DFT results

Within r2SCAN with HSE06 band edges, interstitial Ru in cubic Y2O3 (Ia-3) (remark: a lower state may be missing; less sure for a partly filled d or f shell; a charge may not be stable; an unsure finite-size correction; the carriers may be the host's own; the host's gap may be too narrow) is found to have an E(4+/5+) - E$_{VBM}$ of 0.22 eV and an E$_{CBM}$ - E(4+/5+) of 5.43 eV. CH$_2$C(CH$_2$)N* dissociation into CH$_2$CN* and CH$_2$* on Cu(111) was studied in harmonic transition-state theory on r2SCAN+rVV10//rev-vdW-DF2 (remark: the same calculation in rev-vdW-DF2 missed its lab check on barriers), where its decadic logarithm of the forward rate coefficient in s⁻¹ at 200 °C equals 1.6, its decadic logarithm of the forward rate coefficient in s⁻¹ at 300 °C equals 3.7, its decadic logarithm of the forward rate coefficient in s⁻¹ at 400 °C equals 5.3 and its lg(k$_{rev}$/s⁻¹) at 300 °C, site-normalised, unit coverages equals 7.8.